DFT results

Q: What does WC give for wurtzite GaAs(11$\bar{2}$0) surface (8.0 Å slab)?
A: The electron affinity is 3.7 eV.
Measurements on GaAs (F-43m) find an electron affinity of 4.07 eV (p-type).

Task: estimate the DFT-PBE result for W3MoS6Te2 (space group Pm) (remark: doubtful: it includes the strain energy of another functional's geometry).
Answer: energy of formation -0.7 eV/atom